DFT results

alpha-alumina, F–Y defect pair (F_O–Y_Al), q = 0, S = 1/2, approximately C1 symmetry by r²SCAN on HSE06 geometries (remark: this charge is never the stable one) → total aluminum spin population 0.33 electrons, total fluorine spin population 0.11 electrons, total oxygen spin population 0.24 electrons, total yttrium spin population 0.31 electrons
Cu_2/F-TiN(111) (full F layer on the next N sites), putative global minimum, unreacted with the surface by r²SCAN+rVV10 (remark: this method missed its lab check; the intact adatom is only metastable; an idealized termination) → island binding energy per atom with respect to well-separated adatoms (> 0 if bound) 1.18 eV, energy cost of splitting off one atom as an isolated adatom 2.37 eV
diffusion of the pair of substitutional S and a vacancy on Ru sites along the Σ3 (111)[1-10] symmetric tilt grain boundary in CsCl-type RuAl by r2SCAN (remark: not checked against measurements; the defect's lowest form includes an antisite, and might come apart; a path might leave an antisite behind) → minimum migration barrier over directions, relative to the bulk value 0.27 eV, migration barrier in the easiest direction minus the bulk's, plus the segregation energy -1.17 eV
adsorbate-free Mo (110) facet, C atom (in C10H24N3W; bonded to 3 H and C; one of 6 alike) of reacted W(NtBu)2(NMe2)2 (split into C10H24N3W (on Mo) and C2H6N (on Mo)), coverage 0.65 × 10¹⁴ cm⁻² by r²SCAN ΔSCF on r²SCAN+rVV10 geometries (remark: its lab check passed, but had no case like this; other products may be lower; the hole is probably overscreened in this small cell; a charge-transfer final state, so the main line may lie higher) → BE(C 1s) relative to the Fermi edge with single-line experimental calibration 285.42 eV